DFT results

Crystal  Symmetry  Case  Method  Isomer shift against CaSnO3 or SnO2 (Sn) [mm/s]  Quadrupole splitting (Sn) [mm/s]  Field gradient Vzz (Sn) [×10²¹ V/m²]  Field gradient's asymmetry (Sn)
intermetallic La$_{6}$FeSn$_{2}$  P-62m, #189  Mössbauer hyperfine parameters of 119Sn  DFT-r2SCAN  1.84  0.06  -0.73  0.49